splitting of surface-bound SiHI into surface-bound SiI and one hydrogen adatom on the molybdenum/silicon-terminated (110) face of tetragonal MoSi2 / harmonic transition-state theory on rev-vdW-DF2 (remark: this method missed its lab check on barriers; only an estimate, as no saddle converged; further bonds break past the saddle) / log10 of the forward rate constant in s⁻¹ (200 °C) 13.0 / log10 of the forward rate constant in s⁻¹ (300 °C) 13.0 / log10 of the forward rate constant in s⁻¹ (400 °C) 12.9 / log10 of the backward rate constant in s⁻¹ (300 °C, per site at unit coverages) 11.3
the reaction WH2Cp2* + H* → WH2(Cp)* + CpH* on W(110) / harmonic transition-state theory on RPBE//rev-vdW-DF2 (remark: an adsorbate's ring lies on the surface, and has nearly left its metal; the saddle is only one stage's, and another may be higher; the barrier may be far too high, as the path may not begin at the reactant's lowest pose; DFT didn't follow the whole path) / log10 of the forward rate constant in s⁻¹ (200 °C, per site at unit coverages) -1.1 / log10 of the forward rate constant in s⁻¹ (300 °C, per site at unit coverages) 1.4 / log10 of the forward rate constant in s⁻¹ (400 °C, per site at unit coverages) 3.1
reaction CoCp2* + H* → Co(Cp)* + CpH* on Co(0001) / harmonic transition-state theory on rev-vdW-DF2 (remark: this method missed its lab check on barriers; the path may rise further; a lower path, on which other bonds change too, may exist; an H atom lies under the surface at this top, so a lower path may exist; only an estimate, as no saddle converged) / log10 of the forward rate constant in s⁻¹ (200 °C, per site at unit coverages) -1.3 / log10 of the forward rate constant in s⁻¹ (300 °C, per site at unit coverages) 1.0 / log10 of the forward rate constant in s⁻¹ (400 °C, per site at unit coverages) 2.6 / log10 of the backward rate constant in s⁻¹ (300 °C, per site at unit coverages) -6.9
reaction Ru(C2H5)Cp(CO)2* → Ru(cyclo[CCHCHCHCH])(C2H5)(CO)2* + H* on Ru(10-15) precovered with 8.9 CO per nm², 1.69 nm² of surface per periodic cell / harmonic transition-state theory on RPBE//rev-vdW-DF2 (remark: the barrier may be far too high, as the path may not begin at the reactant's lowest pose; may be too fast, as any rise to the separated fragments isn't counted; the reactant is unbound in this method, so this means little) / log10 of the forward rate constant in s⁻¹ (200 °C) 1.3 / log10 of the forward rate constant in s⁻¹ (300 °C) 3.3 / log10 of the forward rate constant in s⁻¹ (400 °C) 4.7
splitting of surface-bound SiH3N(CH3)2 into surface-bound SiH2N(CH3)2 and one hydrogen adatom on the nickel/silicon-terminated (010) face of NiSi (b the shortest axis, c the longest) / harmonic transition-state theory on optB88-vdW//rev-vdW-DF2 (remark: the same calculation in rev-vdW-DF2 missed its lab check on barriers) / log10 of the forward rate constant in s⁻¹ (200 °C) 13.0 / log10 of the forward rate constant in s⁻¹ (300 °C) 13.0 / log10 of the forward rate constant in s⁻¹ (400 °C) 13.1 / log10 of the backward rate constant in s⁻¹ (300 °C, per site at unit coverages) 6.8 / log10 of the reaction probability per collision from the gas (300 °C) 0.0
SiHCl3* dissociation to SiCl3* + H* on the (111) face of Si-terminated CoSi2 carrying 1.8 PF3 per nm², 1.12 nm² of surface per periodic cell / harmonic transition-state theory on RPBE//rev-vdW-DF2 (remark: DFT didn't follow the whole path; may be too fast, as any rise to the separated fragments isn't counted; the reactant is unbound in this method, so this means little) / log10 of the forward rate constant in s⁻¹ (200 °C) 4.0 / log10 of the forward rate constant in s⁻¹ (300 °C) 5.4 / log10 of the forward rate constant in s⁻¹ (400 °C) 6.4
reaction Ti(N(CH3)2)2Cl2* → Ti(N(CH3)2)2Cl* + Cl* on Al-terminated Al3Ti(110) precovered with 2.9 CH3CH(CH2)CH3 per nm², 1.4 nm² of surface per periodic cell / harmonic transition-state theory on optB88-vdW//rev-vdW-DF2 (remark: the same calculation in rev-vdW-DF2 missed its lab check on clean surfaces' barriers; the layer rearranges into a higher form than its reference, and a lower one may exist; the barrier may be too high, as the path starts above the reactants' lowest state; the search may have missed a lower arrangement of the layer; may be too fast, as any rise to the separated fragments isn't counted) / log10 of the forward rate constant in s⁻¹ (200 °C) 7.6 / log10 of the forward rate constant in s⁻¹ (300 °C) 8.8 / log10 of the forward rate constant in s⁻¹ (400 °C) 9.6
reaction AlH3(N(CH3)3)* → AlH3* + N(CH3)3* on Rh(111) precovered with 2.5 Me-amd per nm², 1.57 nm² cell, Me-amd: N,N'-dimethylacetamidinate / harmonic transition-state theory on optB88-vdW//rev-vdW-DF2 (remark: the same calculation in rev-vdW-DF2 missed its lab check on clean surfaces' barriers; it may split as it lands; no saddle, and the path may rise further; may be too fast, as any rise to the separated fragments isn't counted) / log10 of the forward rate constant in s⁻¹ (200 °C) 3.1 / log10 of the forward rate constant in s⁻¹ (300 °C) 5.1 / log10 of the forward rate constant in s⁻¹ (400 °C) 6.6
transfer of CH3 from adsorbed Si(CH3)3(OC(CH3)(CHC(CH3)(O))) to the Cu(111) surface to leave adsorbed Si(CH3)2(OC(CH3)(CHC(CH3)(O))) / harmonic transition-state theory on rev-vdW-DF2 (remark: this method missed its lab check on barriers) / log10 of the forward rate constant in s⁻¹ (200 °C) -6.1 / log10 of the forward rate constant in s⁻¹ (300 °C) -3.0 / log10 of the forward rate constant in s⁻¹ (400 °C) -0.7 / log10 of the backward rate constant in s⁻¹ (300 °C, per site at unit coverages) 2.3 / log10 of the reaction probability per collision from the gas (300 °C) -13.1
the reaction cyclo[CH(O)CHCHCHCHCH]* → cyclo[CCHCHCH(O)CHCH]* + H* on Ir(100) / harmonic transition-state theory on RPBE//rev-vdW-DF2 / log10 of the forward rate constant in s⁻¹ (200 °C) 6.6 / log10 of the forward rate constant in s⁻¹ (300 °C) 7.6 / log10 of the forward rate constant in s⁻¹ (400 °C) 8.3 / log10 of the backward rate constant in s⁻¹ (300 °C, per site at unit coverages) 7.3
reaction Al(N(CH3)2)2(Cp)* → Al(N(CH3)2)2* + (Cp)* on Al/Cu-terminated θ-CuAl2(101) / harmonic transition-state theory on r2SCAN+rVV10//rev-vdW-DF2 (remark: the same calculation in rev-vdW-DF2 missed its lab check on barriers; the surface itself rearranges; the saddle has no imaginary mode on a rigid slab) / log10 of the forward rate constant in s⁻¹ (200 °C) 9.7 / log10 of the forward rate constant in s⁻¹ (300 °C) 10.3 / log10 of the forward rate constant in s⁻¹ (400 °C) 10.7
reaction Ti(CH3)2Cp2* + H* → Ti(CH3)Cp2* + CH4* on Si-terminated C54-TiSi2(111) precovered with 13.2 H per nm², 1.82 nm² of surface per periodic cell / harmonic transition-state theory on r2SCAN+rVV10//rev-vdW-DF2 (remark: the same calculation in rev-vdW-DF2 missed its lab check on clean surfaces' barriers; the surface itself rearranges; the layer rearranges into a lower form than its reference; the layer has a lower arrangement that the search missed; the search may have missed a lower arrangement of the layer; may include a further rebuilding of the surface; only an estimate, as no saddle converged; may be too fast, as any rise to the separated fragments isn't counted) / log10 of the forward rate constant in s⁻¹ (200 °C, per site at unit coverages) 1.6 / log10 of the forward rate constant in s⁻¹ (300 °C, per site at unit coverages) 3.5 / log10 of the forward rate constant in s⁻¹ (400 °C, per site at unit coverages) 4.9